Q: What does HSE06 give for HfY3Na3Se8 (R-3m, no. 166)?
A: The calculated minimum direct band gap is 2.30 eV, the calculated band gap with SOC is 2.13 eV and the calculated lowest direct bandgap including spin-orbit interaction is 2.13 eV.

Q: What does r2SCAN give for YSc5Ga6 (Immm)?
A: The electron occupation of the 4p subshell per gallium atom is 2.3 and the mean energy of the filled gallium 4p states measured from the Fermi level is -2.70 eV.

Q: What does r2SCAN give for Pt6RhMo (C2/m, no. 12)?
A: The density of states at the Fermi level with spin-orbit coupling is 0.90 per eV per atom.

Q: What does r2SCAN give for In2TlLi3O6 (C2/m, no. 12)?
A: The effective electron mass in the b direction is 0.34 m_e, the electron m* at 7° relative to the a axis is 0.35 m_e and the electron effective mass m_e* at 7° from the (001) normal is 0.41 m_e.